When a neutral C vacancy (site 2 of 2) in Y6C3Se2 (C2/m) (33-atom cell) is calculated with hybrid DFT (HSE06), the average DOS within approximately ±0.4 eV of the Fermi level is 0.322 states/eV per atom.

We ran DFT (PBEsol) on Si incorporated on the In sublattice in LaIn2Sn (P4/mmm) (1 in 16) and found that its average DOS within approximately ±0.4 eV of the Fermi level is 0.512 states/eV per atom.

We ran DFT (LDA) on LaAgCuGe2 (I-4m2) and found that its average DOS within approximately ±0.4 eV of the Fermi level is 0.267 states/eV per atom.

When Ge incorporated on the Sn sublattice (site 4 of 4) in Ag9Cu3Sn4 (Pm) (1 in 8) is calculated with r2SCAN+SOC, the average DOS within approximately ±0.4 eV of the Fermi level is 0.279 states/eV per atom.

We ran hybrid DFT (HSE06) on As incorporated on the Ga sublattice in MgPt5Ga (P4/mmm) (1 in 4) and found that its average DOS within approximately ±0.4 eV of the Fermi level is 0.526 states/eV per atom.

When a neutral S vacancy (site 7 of 8) in a sheet of SnTiNb2S8 (36-atom cell) is calculated with HISS, the average DOS within approximately ±0.4 eV of the Fermi level is 0.130 states/eV per atom.

When ordered MoVS1.5Te2.5 (P3m1) is calculated with hybrid DFT (HSE06), the average DOS within approximately ±0.4 eV of the Fermi level is 0.120 states/eV per atom, the electron spin polarization in an energy window around EF is -3.17 % and the highest spin magnetic moment among all atomic sites is 1.352 Bohr magnetons.

We ran r2SCAN+rVV10 on Cd substituting for Mg in MgYNiCu (F-43m) (1 in 8) and found that its average DOS within approximately ±0.4 eV of the Fermi level is 0.644 states/eV per atom.

We ran DFT (PBEsol) on the neutral Te vacancy in La6BiSb3Te2 (P-1) (36-atom cell) and found that its average DOS within approximately ±0.4 eV of the Fermi level is 0.471 states/eV per atom.

When Ba substituting for Sr in SrPdSn3 (I4mm) (1 in 5) is calculated with DFT (LDA), the average DOS within approximately ±0.4 eV of the Fermi level is 0.337 states/eV per atom.

When a neutral Ca vacancy (5-fold site) in Ca5Ge3 (I4/mcm) (32-atom cell) is calculated with optB88-vdW (remark: doubtful: the average over energy may be far from the value at the Fermi level itself, and can even change the other way), the average DOS within approximately ±0.4 eV of the Fermi level is 0.558 states/eV per atom.

When a neutral native Rh interstitial in SrRhCoO6 (P312) (27-atom cell) is calculated with AM05+U, the average DOS within approximately ±0.4 eV of the Fermi level is 0.626 states/eV per atom, the electron spin polarization in an energy window around EF is -5.33 %, the total spin moment ms of the cell is 2.118 Bohr magnetons and the highest spin magnetic moment among all atomic sites is 0.196 Bohr magnetons.

We ran SOGGA11 on N substituting for C (site 2 of 3) in Nb2Ti3C5 (R-3m) (1 in 20) and found that its average DOS within approximately ±0.4 eV of the Fermi level is 0.303 states/eV per atom.

When the neutral Co vacancy (next to 6 Al and 6 Co) in Co2AgAl2 (R3m) (35-atom cell) is calculated with DFT (PBEsol), the average DOS within approximately ±0.4 eV of the Fermi level is 0.761 states/eV per atom, the electron spin polarization in an energy window around EF is -32.73 %, the total spin moment ms of the cell is 10.56 Bohr magnetons and the highest spin magnetic moment among all atomic sites is 1.197 Bohr magnetons.

We ran rev-vdW-DF2 on A15 Nb3Al (Pm-3n) and found that its average DOS within approximately ±0.4 eV of the Fermi level is 1.277 states/eV per atom.

When the neutral C vacancy in ZrTa2AlC2 (P63/mmc) (48-atom cell) is calculated with DFT (PBEsol) (remark: doubtful: the average over energy may be far from the value at the Fermi level itself, and can even change the other way), the average DOS within approximately ±0.4 eV of the Fermi level is 0.295 states/eV per atom.

We ran DFT (PBEsol) on neutral interstitial O in HfCo6As4 (P-6m2) (33-atom cell) and found that its average DOS within approximately ±0.4 eV of the Fermi level is 0.718 states/eV per atom.

When the neutral Sc vacancy (site 1 of 2) in Sc3Pd12Sb (P4/mmm) (32-atom cell) is calculated with GAM, the average DOS within approximately ±0.4 eV of the Fermi level is 0.618 states/eV per atom.

When Zn substituting for Pt in RuRh2Pt (I4/mmm) (20% Zn) is calculated with hybrid DFT (HSE06), the average DOS within approximately ±0.4 eV of the Fermi level is 0.744 states/eV per atom.

When Li incorporated on the Ag sublattice in Au2Ag (I4/mmm) (1 in 9) is calculated with hybrid DFT (HSE06), the average DOS within approximately ±0.4 eV of the Fermi level is 0.238 states/eV per atom.

When TiMo3Te8 (Pmm2) is calculated with rVV10, the average DOS within approximately ±0.4 eV of the Fermi level is 0.476 states/eV per atom.

We ran DFT (PBEsol) on Cl incorporated on the B sublattice in Ba2Pt6BGe (R-3m) (1 in 4) and found that its average DOS within approximately ±0.4 eV of the Fermi level is 0.386 states/eV per atom.

We ran SCAN+rVV10 on Li substituting for Cu (site 1 of 2) in Ag3Cu4 (R3) (25% Li) and found that its average DOS within approximately ±0.4 eV of the Fermi level is 0.265 states/eV per atom.

We ran hybrid DFT (HSE06) on a neutral native Cu interstitial in TiCu3S4 (P-43m) (32-atom cell) and found that its average DOS within approximately ±0.4 eV of the Fermi level is 0.567 states/eV per atom.

When La incorporated on the Sc sublattice (14-fold site) in Sc3VRu4 (P4/mmm) (1 in 12) is calculated with HSEsol, the average DOS within approximately ±0.4 eV of the Fermi level is 0.322 states/eV per atom.

We ran hybrid DFT (HSE06) on the neutral Se vacancy in TaPtSe2Te2 (P-3m1) (24-atom cell) and found that its average DOS within approximately ±0.4 eV of the Fermi level is 0.389 states/eV per atom.

We ran DFT (PBEsol) on Ge incorporated on the Co sublattice in α′-CoFe (1 in 16) and found that its average DOS within approximately ±0.4 eV of the Fermi level is 0.936 states/eV per atom, its electron spin polarization in an energy window around EF is -62.90 %, its total spin moment ms of the cell is 68 Bohr magnetons and its highest spin magnetic moment among all atomic sites is 2.693 Bohr magnetons.

When Cu2C3S3 (P-1) is calculated with HSE12s, the average DOS within approximately ±0.4 eV of the Fermi level is 0.145 states/eV per atom.

When Hf incorporated on the Ti sublattice in Ti2InS (R-3m) (1 in 14) is calculated with DFT (PBEsol), the average DOS within approximately ±0.4 eV of the Fermi level is 0.783 states/eV per atom.

When Li incorporated on the Au sublattice (site 2 of 3) in Pd2Au5Zn (Pbam) (5% Li) is calculated with DFT (r2SCAN), the average DOS within approximately ±0.4 eV of the Fermi level is 0.254 states/eV per atom.

When Rh incorporated on the Nb sublattice in NbIr (P4/mmm) (25% Rh) is calculated with hybrid DFT (HSE06), the average DOS within approximately ±0.4 eV of the Fermi level is 0.407 states/eV per atom.

When HfRh2Ag (P4/mmm) is calculated with hybrid DFT (HSE06), the average DOS within approximately ±0.4 eV of the Fermi level is 0.584 states/eV per atom.